compound	symmetry	theory	450 nm reflectance [%]	550 nm reflectance [%]	633 nm reflectance [%]	650 nm reflectance [%]
ScFe2B2	No. 139	r2SCAN	53	55	59	59
YPd2Zn	No. 194	r2SCAN	43	45	56	59
SrZn2Sb2	No. 164	r2SCAN+rVV10	47	45	42	42
CaZnIn3	No. 107	r2SCAN	73	62	62	63